DFT results

| crystal | space group | method | calculated VBM–CBM gap [eV] |
|---|---|---|---|
| NaYTiO4 | Pnma | r2SCAN | 4.9 |
| Zr6CI12 | R-3 | HSE06 | 0.6 |